Calculated properties

hydroxylated α-cristobalite SiO₂(101) (single silanols, 4.9 OH/nm²), band of the rock of SiH2 bonded to I and O (mixed with the twist of SiH2 bonded to I and O; skeletal bend at SiH2 bonded to I and O; one mode per cell) at the reacting site after the step O-H* + SiH2I2 → O-SiH2I* + HI, 1.6 nm² cell by GGA-PBEsol (remark: not checked against measurements; the product may have lower forms) -> infrared intensity per cell for polarization perpendicular to the surface 2.5 km/mol
OH/H-terminated Ge(100)-(2×1) (one of each per dimer, all OH on the same side of the dimer row), band of the bend of GeH bonded to three Ge (6 modes per cell) at the reacting site before the step O-H* + HfCl4 → O-HfCl3* + HCl, 1.3 nm² cell by r2SCAN+rVV10 (remark: not checked against measurements; this method's intensities are noisy on Si and Ge, and weak ones by twofold or more) -> infrared intensity per cell for polarization perpendicular to the surface 1.4 km/mol